Computed values

Q: What does HSE06+D3(BJ) give for TaNbS₄ [P3̄m1, No. 164] (-1% biaxial strain in the (0001) plane)?
A: The calculated band gap E_g is 0.0 eV.

Task: estimate the PBEsol result for SrSc₂HfO₆ [P4/mmm, No. 123].
Answer: cell volume per atom 12 Å^3/atom